Calculated properties

- bare Ta(110), Ge atom (in GeH; bonded to H, and to 4 Ta of the surface) of reacted GeH4 (split into GeH (on Ta) and 3 × H (on Ta)), coverage 0.81 per nm²: r2SCAN ΔSCF on r2SCAN+rVV10 geometries (remark: not checked against measurements; a 3p hole stands in for the 3d one; other products may be lower) shift in Ge 3d5/2 core ionisation energy (binding energy plus adsorbate-free surface work function) relative to germanium attached to 4 H in GeH4 gas -3.92 eV, germanium 3d5/2 chemical shift (initial-state part, relative to germanium bonded to 4 H in GeH4 vapour, after adding the work function of the surface without adsorbates) -0.02 eV, final-state (FS) term of the Ge 3d5/2 CLS (ref. Ge bound to 4 H in GeH4 gas, adsorbate-free surface WF added) -3.90 eV